Crystal & Symmetry & System & Method & Remark & m_e* [m_e] & lab value \\
\hline
ordered InSe0.25S0.75 & Pm, #6 & - & MS2 & doubtful: the k-points may have missed a band edge, or a crossing of bands & 0.34 & - \\
RbCa2AsSe & I-4m2 & - & r2SCAN+D3(BJ) & - & 0.30 & - \\
GeSi2 & Cm, #8 & P = 4 GPa & mBJ & doubtful & 0.31 & - \\
ordered W0.75Mo0.25O3 & Pmmm, #47 & - & PBE & doubtful & 0.23 & - \\
LiAuO & I4/mmm, #139 & - & PBE+D3 & - & 0.59 & - \\
W3MoSe6Te2 & Pmm2, #25 & shear strain of +5.4% between the [010] and [001] directions & LDA & - & 0.70 & - \\
KYO2 & R-3m, #166 & at the lattice parameters of KBiO2 & PBEsol & - & 0.43 & - \\
Na2TaNbO6 & R3, #146 & (0001) biaxial strain, ε = +1% & PBE & - & 0.75 & - \\
MgCd2Zn3O6 & C222, #21 & (010) biaxial strain, ε = +0.5% & PBEsol+D3 & - & 0.12 & - \\
BaPbZr2O6 & P4/mmm, #123 & - & revPBE & - & 0.96 & - \\
CdInGaO4 & Imma, #74 & -2.25% (100) biaxial strain, out-of-plane dimension fixed & LDA & - & 0.17 & - \\
ordered Ge1.5Si1.5N4 & Cc, #9 & P = 20 GPa & r2SCAN+D3(BJ) & - & 0.46 & - \\
luzonite Al0.25Ga0.75As & P-43m, #215 & - & PBE & - & 0.03 & - \\
YSc2In2N5 & Cmcm, #63 & - & PBE & - & 0.15 & - \\
hexagonal La2O3 & - & (10-10) biaxial strain, ε = +0.75% & WC & doubtful & 1.39 & - \\
GeF2 & P212121, #19 & - & rev-vdW-DF2 & - & 1.22 & - \\
GaAlNP & Cm, #8 & (010) biaxial strain, ε = -2% & PBEsol & - & 0.17 & - \\
Ba2TiSnO6 & P4mm & +1% biaxial strain in the (001) plane, other dimensions held & PBE & - & 0.50 & - \\
ScAlNb2O8 & C222, #21 & - & optB88-vdW & doubtful & 0.48 & - \\
Sc2Te3 & - & sheet, +2% uniaxial strain along a shortest lattice vector & PBEsol & doubtful & 0.46 & - \\
NaLiAs2F12 & R-3m, #166 & - & BLYP & - & 1.01 & - \\
MgZnSSe & Pmm2, #25 & - & PBE & - & 0.18 & - \\
LiAgP2S6 & C2 & - & PBE & - & 1.45 & - \\
Hf2SnS5Se & - & two-dimensional structure & WC & - & 0.44 & - \\
LiBS2 & I-42d, #122 & - & PBEsol & - & 0.42 & - \\
ScAlO3 & R3c, #161 & +2% uniaxial strain parallel to [1-100] & SCAN & doubtful & 5.84 & - \\
BaAl2ZrO6 & R32, #155 & - & PBEsol & - & 1.09 & - \\
ZrSiC2 & R3m, #160 & - & r2SCAN+rVV10 & - & 0.51 & - \\
Sn3SSe5 & R3, #146 & (0001) biaxial strain, ε = +0.75% & PBE+D3 & - & 0.31 & - \\
HfZrGe2O8 & I-4m2, #119 & - & LDA & - & 0.51 & - \\
Sr2HfZrO6 & Fm-3m, #225 & - & PBE & - & 0.51 & - \\
6H-SiC & - & shear strain of +5.4% between the [11-20] and [0001] directions & PBE & - & 0.49 & unstrained SiC (6H, P63mc): electron mass 0.61 m_e \\